Crystal, Space group, Functional, Mean density of states in a window of roughly ±0.2 eV centred on EF [states/eV per atom]
tetragonal intermetallic V4MoMn5, "P4/mmm, no. 123", HSE06, 0.305